Simulation summary

monoclinic Nb5Mo5Si6(20-3) in #8 was studied in r²SCAN, where its surface energy equals 2.66 J/m².
cubic lanthanum stannate in #227 (element: O) was studied in r2SCAN, initial state alone, where its mean initial-state estimate of the O 1s binding energy equals 526.34 eV and its range of the initial-state estimates of O 1s over the sites equals 0.10 eV.
tetragonal ordered CdTe0.5Se0.5 in #115 was studied in r²SCAN, where its density equals 5.62 g/cm³, its energy above competing phases equals 15 meV/atom and its cohesive energy equals 2.39 eV/atom.
rhombohedral AgScS2 in #160 was studied in HSE, where its computed least direct gap equals 3.00 eV and its computed band gap with spin-orbit coupling equals 2.12 eV.